α-germanium, N substitutional (N(Ge)), charge -1, no free-carrier scattering | HSE06 (partly with r2SCAN force constants) + T-matrix and Boltzmann transport (remark: the same calculation in r2SCAN missed its lab check on dopants that give free carriers; from a small supercell, whose images affect the defect strongly; the force constants are rough) | lattice thermal conductivity at 300 K (1e17 defects/cm³): 66.5 W/(m K) | lattice thermal conductivity at 300 K (1e18 defects/cm³): 66.1 W/(m K) | lattice thermal conductivity at 300 K (1e19 defects/cm³): 62.8 W/(m K) | lattice thermal conductivity at 300 K (1e20 defects/cm³): 45.4 W/(m K) | lattice thermal conductivity at 300 K (1e21 defects/cm³): 18.4 W/(m K)
beta-gallium sesquioxide, Au on the Ga site (Au(Ga)), octahedral Ga site, charge +2, no free-carrier scattering, averaged over directions | HSE06 (partly with r2SCAN force constants) + T-matrix and Boltzmann transport (remark: the same calculation in r2SCAN missed its lab check on dopants that give free carriers; the defect's scattering is probably a little low) | lattice thermal conductivity at 300 K (1e17 defects/cm³): 16.2 W/(m K) | lattice thermal conductivity at 300 K (1e18 defects/cm³): 16.2 W/(m K) | lattice thermal conductivity at 300 K (1e19 defects/cm³): 16.0 W/(m K) | lattice thermal conductivity at 300 K (1e20 defects/cm³): 14.0 W/(m K) | lattice thermal conductivity at 300 K (1e21 defects/cm³): 8.09 W/(m K)
zinc blende ZnSe, Mg on the Zn site (Mg(Zn)), neutral, 1e20 defects/cm³ | r2SCAN + T-matrix and Boltzmann transport (remark: this method missed its lab check) | lattice thermal conductivity at 300 K (with only the defect's mass change): 16.9 W/(m K) | lattice thermal conductivity at 300 K (with only the defect's force-constant change): 17.3 W/(m K)
wurtzite aluminium nitride [P6₃mc], O interstitial defect (Oᵢ), neutral, 1e20 defects/cm³, averaged over directions | PBEsol (partly with r2SCAN force constants) + T-matrix and Boltzmann transport (remark: the same calculation in r2SCAN missed its lab check) | lattice thermal conductivity at 300 K (free paths limited by boundaries to 20 nm): 29.3 W/(m K) | lattice thermal conductivity at 300 K (free paths limited by boundaries to 100 nm): 63.2 W/(m K) | lattice thermal conductivity at 300 K (free paths limited by boundaries to 1000 nm): 110 W/(m K)
zinc-blende InP [F-43m], Sb on P's site, neutral, 1e20 defects/cm³ | HSE06 (partly with r2SCAN force constants) + T-matrix and Boltzmann transport (remark: the same calculation in r2SCAN missed its lab check) | lattice thermal conductivity at 300 K (free paths limited by boundaries to 20 nm): 4.22 W/(m K) | lattice thermal conductivity at 300 K (free paths limited by boundaries to 100 nm): 9.78 W/(m K) | lattice thermal conductivity at 300 K (free paths limited by boundaries to 1000 nm): 19.6 W/(m K)
IGZO [R3m], Sb on the Zn site (Sb(Zn)), ordered model, charge +1, no free-carrier scattering, averaged over directions | HSE06 (partly with r2SCAN force constants) + T-matrix and Boltzmann transport (remark: the same calculation in r2SCAN missed its lab check on dopants that give free carriers; the defect's scattering is probably a little low; the real, disordered material conducts heat much less well) | lattice thermal conductivity at 300 K (1e17 defects/cm³): 25.3 W/(m K) | lattice thermal conductivity at 300 K (1e18 defects/cm³): 24.5 W/(m K) | lattice thermal conductivity at 300 K (1e19 defects/cm³): 20.6 W/(m K) | lattice thermal conductivity at 300 K (1e20 defects/cm³): 12.7 W/(m K) | lattice thermal conductivity at 300 K (1e21 defects/cm³): 5.06 W/(m K)
4H-carborundum, vanadium on the Si site, 4H polytype, quasi-cubic (k) Si site, charge +1, no free-carrier scattering, 1e20 defects/cm³, averaged over directions | r2SCAN + T-matrix and Boltzmann transport (remark: this method missed its lab check on dopants that give free carriers; the defect's scattering is probably a little low) | lattice thermal conductivity at 300 K (with only the defect's force-constant change): 317 W/(m K)
cubic diamond (carbon), As interstitial defect (Asᵢ), charge +2, 1 unpaired electron, no free-carrier scattering | PBEsol (partly with r2SCAN force constants) + T-matrix and Boltzmann transport (remark: the same calculation in r2SCAN missed its lab check on dopants that give free carriers; leaves out scattering by the defect's spin or reorientation; from a small supercell, whose images affect the defect strongly) | lattice thermal conductivity at 300 K (1e17 defects/cm³): 2280 W/(m K) | lattice thermal conductivity at 300 K (1e18 defects/cm³): 2020 W/(m K) | lattice thermal conductivity at 300 K (1e19 defects/cm³): 1200 W/(m K) | lattice thermal conductivity at 300 K (1e20 defects/cm³): 388 W/(m K)
wurtzite GaN [P63mc], Y on Ga's site, neutral, 1e20 defects/cm³, averaged over directions | HSE06 (partly with r2SCAN force constants) + T-matrix and Boltzmann transport (remark: the same calculation in r2SCAN missed its lab check; from a small supercell, whose images affect the defect strongly) | lattice thermal conductivity at 300 K (free paths limited by boundaries to 20 nm): 17.7 W/(m K) | lattice thermal conductivity at 300 K (free paths limited by boundaries to 100 nm): 40.4 W/(m K) | lattice thermal conductivity at 300 K (free paths limited by boundaries to 1000 nm): 74.6 W/(m K)
c-boron nitride, Sb on the B site (Sb(B)), charge +2, no free-carrier scattering, 1e20 defects/cm³ | HSE06 (partly with r2SCAN force constants) + T-matrix and Boltzmann transport (remark: the same calculation in r2SCAN missed its lab check on dopants that give free carriers; from a small supercell, whose images affect the defect strongly) | lattice thermal conductivity at 300 K (with only the defect's mass change): 346 W/(m K)
zinc blende aluminum monophosphide [F4̄3m], Ta on the Al site (Ta(Al)), neutral, 2 unpaired electrons, 1e20 defects/cm³ | HSE06 (partly with r2SCAN force constants) + T-matrix and Boltzmann transport (remark: the same calculation in r2SCAN missed its lab check; leaves out scattering by the defect's spin or reorientation) | lattice thermal conductivity at 300 K (with only the defect's mass change): 40.2 W/(m K) | lattice thermal conductivity at 300 K (with only the defect's force-constant change): 76.4 W/(m K)
rock salt magnesium monoxide, Ge on the Mg site (Ge(Mg)), charge +2, no free-carrier scattering | HSE06 (partly with r2SCAN force constants) + T-matrix and Boltzmann transport (remark: the same calculation in r2SCAN missed its lab check on dopants that give free carriers; the defect's scattering is probably a little low) | lattice thermal conductivity at 300 K (1e17 defects/cm³): 54.8 W/(m K) | lattice thermal conductivity at 300 K (1e18 defects/cm³): 54.7 W/(m K) | lattice thermal conductivity at 300 K (1e19 defects/cm³): 53.1 W/(m K) | lattice thermal conductivity at 300 K (1e20 defects/cm³): 43.1 W/(m K) | lattice thermal conductivity at 300 K (1e21 defects/cm³): 22.4 W/(m K)